Calculated properties

At the DFT-r2SCAN level, Li4CaBi2 in R-3m shows an electron effective mass m* of 0.35 m_e.
According to DFT-PBEsol, NaLuAs2O7 in C2 has an electron effective mass m* of 0.46 m_e.
At the DFT-HSE06 level, ZnFeP2O7 in P1 shows an electron effective mass m* of 0.56 m_e.
According to DFT-r2SCAN, BeZn4S5 in R3m has an electron effective mass m* of 0.22 m_e.
At the DFT-r2SCAN level, LiTiRuAs in F-43m (remark: doubtful) shows an electron effective mass m* of 0.75 m_e.
At the DFT-PBEsol level, RbVOBr2Cl2 in C2 (remark: doubtful) shows an electron effective mass m* of 2.37 m_e.
According to DFT-r2SCAN, K2TlBiI4Br2 in P1 has an electron effective mass m* of 0.55 m_e.
At the DFT-r2SCAN level, SrH2SnO2BrCl in Cm shows an electron effective mass m* of 0.74 m_e.